Benchmark for NiAs-type FeSb

Density
- experiment: 8.05 g/cm³ (hexagonal, X-ray diffraction)
- calculated, r2SCAN: 7.99 g/cm³

Formation energy
- experiment: -10 kJ/mol, or -0.052 eV/atom (formation enthalpy)
- calculated, r2SCAN: 0.09 eV/atom